First-principles data

In-Ga-Zn oxide (amorphous, 5:1:3 metal atomic ratio), O atom (bonded to 2 In and 2 Zn; 3.12 Å from the defect) at an O vacancy (charge 0; the missing O was bonded to 1 Ga and 2 Zn; nearest metals Ga at 1.6 Å, Zn at 1.7 Å, Zn at 1.7 Å, Zn at 3.0 Å and Zn at 3.2 Å); HSE06 on r²SCAN geometries (remark: such values missed their lab check; a learned potential made the glass); NQCC C_Q for ¹⁷O 4.07 MHz
InGaZnO4 in the amorphous state, O atom (bonded to 2 In, 1 Ga and 1 Zn; 2.92 Å from the defect) at interstitial H (charge -1; as a hydroxyl; nearest metals Zn at 2.4 Å, Zn at 2.5 Å, In at 2.6 Å, Zn at 3.0 Å and Ga at 3.4 Å); HSE06 on r²SCAN geometries (remark: such values missed their lab check; a learned potential made the glass; metals trap two of the electrons, and in HSE06 such forms are almost never as stable as charge +1; the sign means little, as η is near 1); NQCC C_Q for ¹⁷O 2.93 MHz
amorphous InGaO_x (In/Ga = 3/1), O atom (bonded to 3 In and 1 Ga; 2.71 Å from the defect) at an O vacancy holding two H (charge 0; as two H on metals; the missing O was bonded to 3 In; nearest metals In at 1.9 Å, In at 2.1 Å, In at 2.1 Å, In at 3.7 Å and In at 3.7 Å); HSE06 on r²SCAN geometries (remark: such values missed their lab check; a learned potential made the glass); NQCC C_Q for ¹⁷O 2.68 MHz
In-Ga-Zn oxide (amorphous, 2:1:1 metal atomic ratio), O atom (bonded to 3 Ga and 1 Zn; to 2 Ga and 1 Zn without the defect; 2.69 Å from the defect) at an O vacancy holding two H (charge +2; as one H on metal and a hydroxyl; the missing O was bonded to 1 In, 1 Ga and 2 Zn; nearest metals In at 1.8 Å, Zn at 2.0 Å, Zn at 2.2 Å, Ga at 2.4 Å and Zn at 3.6 Å); LAK on r²SCAN geometries (remark: such values missed their lab check; a learned potential made the glass); NQCC C_Q for ¹⁷O 3.66 MHz
amorphous In-Ga-Zn oxide (In:Ga:Zn = 3:1:1), O atom (bonded to 2 In and 2 Zn; 3.29 Å from the defect) at interstitial H (charge +1; as a hydroxyl; nearest metals Zn at 2.4 Å, Zn at 2.4 Å, In at 2.6 Å, Zn at 2.8 Å and Zn at 2.9 Å); HSE06 on r²SCAN geometries (remark: such values missed their lab check; a learned potential made the glass); NQCC C_Q for ¹⁷O -1.71 MHz
amorphous GaZnO_x (Ga/Zn = 1/2), O atom (bonded to 2 Ga and 1 Zn at 1.87 to 2.04 Å), defect-free, quenched sample 2; LAK on r²SCAN geometries (remark: such values missed their lab check; a learned potential made the glass); NQCC C_Q for ¹⁷O 4.89 MHz
amorphous InZnO_x (In/Zn = 1/1), O atom (bonded to 1 In and 2 Zn; to 2 In and 3 Zn without the defect; 1.60 Å from the defect) at interstitial H (charge -1; as a hydroxyl; nearest metals Zn at 2.3 Å, In at 2.5 Å, In at 2.6 Å, In at 2.8 Å and In at 2.8 Å); HSE06 on r²SCAN geometries (remark: such values missed their lab check; a learned potential made the glass; metals trap two of the electrons, and in HSE06 such forms are almost never as stable as charge +1; includes a lasting rearrangement of the glass; the sign means little, as η is near 1); NQCC C_Q for ¹⁷O -4.25 MHz
In-Ga-Zn oxide (amorphous, 5:1:6 metal atomic ratio), O atom (bonded to 1 In and 3 Zn; 2.66 Å from the defect) at an O vacancy (charge 0; the missing O was bonded to 1 In and 3 Zn; nearest metals In at 1.5 Å, Zn at 1.5 Å, Zn at 2.4 Å, Zn at 2.9 Å and In at 3.5 Å); HSE06 on r²SCAN geometries (remark: such values missed their lab check; a learned potential made the glass; it may ionize in a larger cell); NQCC C_Q for ¹⁷O 3.41 MHz
amorphous InZnO_x (In/Zn = 1/5), O atom (bonded to 4 Zn; 3.68 Å from the defect) at an O vacancy (charge 0; the missing O was bonded to 1 In and 4 Zn; nearest metals Zn at 1.7 Å, Zn at 1.7 Å, In at 2.3 Å, Zn at 2.3 Å and Zn at 2.4 Å); HSE06 on r²SCAN geometries (remark: such values missed their lab check; a learned potential made the glass; it may ionize in a larger cell); NQCC C_Q for ¹⁷O 3.57 MHz
amorphous InGaO_x (In/Ga = 1/5), O atom (bonded to 2 In and 1 Ga; 2.66 Å from the defect) at interstitial H (charge -1; as a hydroxyl; nearest metals Ga at 2.5 Å, In at 2.5 Å, Ga at 2.5 Å, Ga at 2.8 Å and In at 2.9 Å); r²SCAN (remark: such values missed their lab check; a learned potential made the glass; metals trap two of the electrons, and in HSE06 such forms are almost never as stable as charge +1); NQCC C_Q for ¹⁷O 6.16 MHz; EFG asymmetry parameter η 0.35
In2O3 in the amorphous state, O atom (bonded to 3 In; to 4 In without the defect; 2.95 Å from the defect) at interstitial H (charge -1; as H on metal; nearest metals In at 1.9 Å, In at 2.0 Å, In at 2.8 Å, In at 2.8 Å and In at 3.1 Å); r²SCAN (remark: such values missed their lab check; a learned potential made the glass; usually not the lowest form at this charge; includes a lasting rearrangement of the glass); NQCC C_Q for ¹⁷O 3.55 MHz; EFG asymmetry parameter η 0.54
In-Ga-Zn oxide (amorphous, 2:3:1 metal atomic ratio), O atom (bonded to 1 In and 2 Ga; 3.78 Å from the defect) at interstitial H (charge -1; as H on metal; nearest metals Zn at 1.6 Å, Ga at 2.6 Å, Ga at 2.7 Å, Ga at 3.1 Å and Ga at 3.1 Å); r²SCAN (remark: such values missed their lab check; a learned potential made the glass; usually not the lowest form at this charge); NQCC C_Q for ¹⁷O 5.66 MHz; EFG asymmetry parameter η 0.47
In-Ga-Zn oxide (amorphous, 4:1:1 metal atomic ratio), O atom (bonded to 3 In; 3.76 Å from the defect) at interstitial H (charge -1; as H on metal; nearest metals Zn at 1.7 Å, Ga at 1.7 Å, Zn at 2.3 Å, Zn at 2.7 Å and Ga at 3.1 Å); LAK on r²SCAN geometries (remark: such values missed their lab check; a learned potential made the glass; usually not the lowest form at this charge); NQCC C_Q for ¹⁷O 3.78 MHz
In-Ga-Zn oxide (amorphous, 1:3:6 metal atomic ratio), O atom (bonded to 1 In, 2 Ga and 1 Zn at 1.84 to 2.36 Å), defect-free, quenched sample 2; r²SCAN (remark: such values missed their lab check; a learned potential made the glass); NQCC C_Q for ¹⁷O 3.38 MHz; EFG asymmetry parameter η 0.48
amorphous In-Ga-Zn oxide (In:Ga:Zn = 2:1:3), O atom (bonded to 2 In and 1 Ga; 3.67 Å from the defect) at interstitial H (charge +1; as a hydroxyl; nearest metals In at 2.3 Å, Zn at 2.5 Å, In at 2.6 Å, Zn at 3.0 Å and In at 3.1 Å); LAK on r²SCAN geometries (remark: such values missed their lab check; a learned potential made the glass); NQCC C_Q for ¹⁷O 5.18 MHz
Ga2O3 in the amorphous state, O atom (bonded to 3 Ga; 3.70 Å from the defect) at an O vacancy holding one H (charge -1; as H on metal; the missing O was bonded to 4 Ga; nearest metals Ga at 1.2 Å, Ga at 1.5 Å, Ga at 3.2 Å, Ga at 3.4 Å and Ga at 3.4 Å); r²SCAN (remark: such values missed their lab check; a learned potential made the glass; metals trap two of the electrons, and in HSE06 such forms are almost never as stable as charge +1); NQCC C_Q for ¹⁷O 5.62 MHz; EFG asymmetry parameter η 0.09
In-Ga-Zn oxide (amorphous, 4:2:3 metal atomic ratio), O atom (of a hydroxyl; neighbours Ga at 1.95 Å (which has 3 O), Zn at 2.26 Å (4 O), In at 2.35 Å (5 O); H at 1.022 Å; 1.02 Å from the defect) at interstitial H (charge -1; as a hydroxyl; nearest metals Zn at 2.3 Å, Ga at 2.3 Å, Zn at 2.6 Å, Zn at 2.7 Å and In at 2.7 Å); r²SCAN (remark: such values missed their lab check; a learned potential made the glass; metals trap two of the electrons, and in HSE06 such forms are almost never as stable as charge +1); NQCC C_Q for ¹⁷O -2.46 MHz; EFG asymmetry parameter η 0.35
amorphous In-Ga oxide (In:Ga = 1:1), O atom (bonded to 3 In and 1 Ga; to 2 In and 1 Ga without the defect; 2.98 Å from the defect) at an O vacancy holding two H (charge 0; as two H on metals; the missing O was bonded to 1 In and 2 Ga; nearest metals Ga at 1.9 Å, Ga at 2.0 Å, In at 2.2 Å, In at 3.2 Å and Ga at 3.2 Å); r²SCAN (remark: such values missed their lab check; a learned potential made the glass); NQCC C_Q for ¹⁷O 2.31 MHz; EFG asymmetry parameter η 0.54
amorphous InGaO_x (In/Ga = 1/2), O atom (bonded to 3 Ga; 3.03 Å from the defect) at an O vacancy (charge 0; the missing O was bonded to 1 In and 2 Ga; nearest metals Ga at 1.6 Å, Ga at 1.7 Å, In at 2.2 Å, In at 3.3 Å and Ga at 3.5 Å); r²SCAN (remark: such values missed their lab check; a learned potential made the glass); NQCC C_Q for ¹⁷O 5.92 MHz; EFG asymmetry parameter η 0.43
In-Ga-Zn oxide (amorphous, 1:1:2 metal atomic ratio), O atom (bonded to 1 In, 1 Ga and 2 Zn; 3.45 Å from the defect) at interstitial H (charge -1; as a hydroxyl; nearest metals Zn at 2.4 Å, Zn at 2.5 Å, In at 2.7 Å, Zn at 2.8 Å and Zn at 3.3 Å); LAK on r²SCAN geometries (remark: such values missed their lab check; a learned potential made the glass; metals trap two of the electrons, and in HSE06 such forms are almost never as stable as charge +1; includes a lasting rearrangement of the glass); NQCC C_Q for ¹⁷O 2.68 MHz
In-Ga-Zn oxide (amorphous, 1:4:1 metal atomic ratio), O atom (bonded to 1 In and 1 Ga at 1.80 to 2.03 Å), defect-free, quenched sample 2; HSE06 on r²SCAN geometries (remark: such values missed their lab check; a learned potential made the glass); NQCC C_Q for ¹⁷O 5.40 MHz
In-Ga-Zn oxide (amorphous, 1:3:2 metal atomic ratio), O atom (bonded to 1 In, 1 Ga and 2 Zn at 1.86 to 2.22 Å), defect-free, quenched sample 7; LAK on r²SCAN geometries (remark: such values missed their lab check; a learned potential made the glass); NQCC C_Q for ¹⁷O -3.25 MHz
amorphous GaZnO_x (Ga/Zn = 1/5), O atom (of a hydroxyl; neighbours Zn at 2.02 Å (which has 4 O), Zn at 2.08 Å (4 O), Zn at 2.15 Å (4 O); H at 0.973 Å; 0.97 Å from the defect) at interstitial H (charge -1; as a hydroxyl; nearest metals Zn at 2.4 Å, Zn at 2.4 Å, Zn at 2.4 Å, Ga at 2.9 Å and Zn at 2.9 Å); LAK on r²SCAN geometries (remark: such values missed their lab check; a learned potential made the glass; metals trap two of the electrons, and in HSE06 such forms are almost never as stable as charge +1); NQCC C_Q for ¹⁷O -5.95 MHz; EFG asymmetry parameter η 0.20